1. La2SnI2 (R-3m, #166), point defect Sr(La), 1 in every 14 substituted: r2SCAN+rVV10 substitution energy 0.59 eV
2. Zr5Te4 (I4/m, #87): r2SCAN+SOC density of states within about 0.4 eV of the Fermi level 0.633 states/eV per atom
3. Ba2PdAg3Sb4 (P-4m2, #115), point defect Cu(Ag) (4-fold site), 1 in every 12 substituted: PBEsol substitution energy 0.05 eV
4. Ba3Rh2BiO9 (P-3m1, #164): PBEsol largest spin moment on one atom 0.775 μB
5. Mg2Ga (10-10) (R32, #155), 4.6 Å slab: AM05 (remark: doubtful: it includes the strain energy of another functional's geometry) surface energy 0.88 J/m²
6. InTeS2 (R-3m), (11-20) surface, 5.7 Å film: HSEsol calculated band gap 0.00 eV
7. Ta3Sn (Pm-3n), Mo substituting for Sn, 1 in 8: HSE06 substitution energy 0.09 eV
8. RbNaIrF6 (P312), neutral H interstitial, 27-atom cell: PBE0 calculated widest gap near the Fermi level 2.369 eV, calculated gap between filled and empty levels 0.628 eV, net spin moment of the cell 2 μB, largest spin moment on one atom 0.636 μB